Compound; Space group; System; Functional; Density of states N(E) averaged over approximately EF ± 0.2 eV [states/eV per atom]
SnSi3; No. 63; ε_biax = -1.5% in the (100) plane; TASK; 0.155
BiBa2Sb2; No. 71; -; TM; 0.439